Computed values

Rb2Sn2O3 (R-3m) (+2.4% shear strain between [1-100] and [0001]) was studied in optB88-vdW, where its energy relative to the unstrained cell equals 0.634 meV/atom and its shear stress equals 0.315 GPa.
Within HSE06+D3, CAuClSe (Cmcm, orthorhombic) ((010)-plane biaxial strain: -1.5%, cell clamped out of plane) is found to have a calculated smallest direct gap of 3.016 eV and a hole mass (harmonic mean over directions) of 1.132 m_e.
SrCuS2 (P4/mmm, tetragonal) was studied in TPSS, where its density of states within about 0.2 eV of the Fermi level equals 0.283 states/eV per atom and its mean Fermi velocity equals 6.680 10⁵ m/s.
Within SevenNet-l3i5 (machine-learned potential), FeCo4Ni8 (C2/m, monoclinic) (at a pressure of 8 GPa) is found to have a volume of 10.4 Å³/atom.
Within r2SCANh, CS2 (P42/mnm, tetragonal) (at a pressure of 0.5 GPa) is found to have a calculated band gap of 3.57 eV.
Within hybrid DFT (HSE06), Hf2Al (I4/mmm, tetragonal) (remark: without LO-TO splitting) is found to have a highest zone-center phonon of 267 cm-1.
SnCdSe2 (P3m1, trigonal) was studied in rev-vdW-DF2 (remark: doubtful: the gap is so narrow that the bands may be crossed or inverted), where its calculated band gap equals 0.06 eV.
Within PET-OMat-S (machine-learned potential), MoPd4Ni3 (I4/mmm) (at 6 GPa) is found to have a volume of 13.2 Å³/atom.
Y2Hf2Ni3 (R-3m, rhombohedral) was studied in DFT (LDA), where its density of states within about 0.2 eV of the Fermi level equals 0.852 states/eV per atom.
Within MACE-MPA-0 (machine-learned potential), Nb2MoRu4Ag (P4/mmm, tetragonal) (remark: doubtful: it relaxed to a cell whose proportions differ from the given one's by over 8%) is found to have a formation energy of 0.01 eV/atom.
Within DFT (r2SCAN), Lu2Mo2C3 (C2/m, monoclinic) ((001) plane strained biaxially by +0.75%) is found to have a reflectance at 589 nm of 44.83 %, a refractive index at 589 nm of 3.279, an extinction coefficient at 589 nm of 2.338, a refractive index at 193 nm of 2.118 and an extinction coefficient at 193 nm of 2.037.
Within SevenNet-l3i5 (machine-learned potential), ordered W0.625Mo0.375 (P4/mmm, tetragonal) is found to have a shear modulus (Hill average) of 74.39 GPa, a Young's modulus (Hill average) of 206.3 GPa, an elastic constant C11 of 412.4 GPa, an elastic constant C12 of 244.6 GPa, an elastic constant C13 of 249.0 GPa and an elastic constant C33 of 413.6 GPa.
Within HISS+SOC, NaNbTe2 (P-6m2) is found to have an elastic Debye temperature of 240.7 K.
SrYAuS3 (Cmcm, orthorhombic) was studied in DFT (PBEsol), where its density equals 5.921 g/cm³, its mean distance to the nearest neighbour equals 2.596 Å, its lattice constant a equals 3.965 Å, its lattice constant b equals 13.09 Å, its lattice constant c equals 10.15 Å and its shortest distance from Au to another atom equals 2.449 Å.
Within rVV10, C12H4Br4Se2S4 (P-1, triclinic) is found to have a volume of 16.4 Å³/atom.
Ba2CoPtN (P4/mmm, tetragonal) was studied in revTPSS (remark: not the ground state; doubtful: it includes the strain energy of another functional's geometry), where its formation energy equals -0.38 eV/atom.